Simulation summary

Yb$_{5}$Ni$_{4}$Ge$_{10}$ [P4/mbm, #127] by DFT-r2SCAN -> cell volume per atom 17.7 A^3/atom
Fe$_{5}$Al$_{3}$B$_{2}$ [P4/mbm, #127] by DFT-r2SCAN -> mean Bader basin volume V$_{Bader}$ of Fe 13.7 Å3, mean Bader basin volume V$_{Bader}$ of Al 6.5 Å3, mean Bader basin volume V$_{Bader}$ of B 9.7 Å3
BaMgPtGa$_{2}$ [Imm2, #44] by DFT-r2SCAN -> unsigned quadrupole coupling constant (QCC) of Mg 6.15 MHz, highest nuclear quadrupole resonance frequency of magnesium 1.73 MHz
rhombohedral CuTi$_{2}$S$_{4}$ by DFT-r2SCAN -> PDOS(E$_{F}$) of copper 3d orbitals per eV per atom of Cu 0.067, PDOS(E$_{F}$) of titanium 3d orbitals per eV per atom of Ti 1.20, PDOS(E$_{F}$) of sulfur 3p orbitals per eV per atom of S 0.068